{"formula": "RbZrS2F", "sg": "No. 11", "xc": "r2SCAN+rVV10", "avg. Bader vol. (Rb) [Å3]": 26.4, "avg. Bader vol. (Zr) [Å3]": 12.0, "avg. Bader vol. (S) [Å3]": 32.4, "avg. Bader vol. (F) [Å3]": 16.9}
{"formula": "C4H12AlF5N10", "sg": "No. 43", "xc": "r2SCAN+rVV10", "avg. Bader vol. (Al) [Å3]": 3.0, "avg. Bader vol. (C) [Å3]": 4.6, "avg. Bader vol. (N) [Å3]": 15.0, "avg. Bader vol. (H) [Å3]": 2.5, "avg. Bader vol. (F) [Å3]": 14.6}
{"formula": "Ba2ZrS4", "sg": "No. 11", "xc": "r2SCAN+rVV10", "avg. Bader vol. (Ba) [Å3]": 27.6, "avg. Bader vol. (Zr) [Å3]": 14.4, "avg. Bader vol. (S) [Å3]": 35.1}
{"formula": "AgCrF6", "sg": "No. 2", "xc": "r2SCAN+U", "avg. Bader vol. (Ag) [Å3]": 15.2, "avg. Bader vol. (Cr) [Å3]": 6.3, "avg. Bader vol. (F) [Å3]": 13.6}
{"formula": "Ti6CSb2", "sg": "No. 139", "xc": "r2SCAN meta-GGA", "avg. Bader vol. (Ti) [Å3]": 12.4, "avg. Bader vol. (C) [Å3]": 13.6, "avg. Bader vol. (Sb) [Å3]": 28.9}
{"formula": "Rb2CaCuCl5", "sg": "No. 36", "xc": "r2SCAN+rVV10", "avg. Bader vol. (Rb) [Å3]": 26.6, "avg. Bader vol. (Ca) [Å3]": 13.1, "avg. Bader vol. (Cu) [Å3]": 15.5, "avg. Bader vol. (Cl) [Å3]": 32.8}
{"formula": "Cd3PCl3", "sg": "No. 164", "xc": "r2SCAN+rVV10", "avg. Bader vol. (Cd) [Å3]": 20.3, "avg. Bader vol. (P) [Å3]": 26.7, "avg. Bader vol. (Cl) [Å3]": 29.2}
{"formula": "Rb2CdGaSb2", "sg": "No. 72", "xc": "r2SCAN+rVV10", "avg. Bader vol. (Rb) [Å3]": 31.2, "avg. Bader vol. (Cd) [Å3]": 24.2, "avg. Bader vol. (Ga) [Å3]": 21.6, "avg. Bader vol. (Sb) [Å3]": 46.3}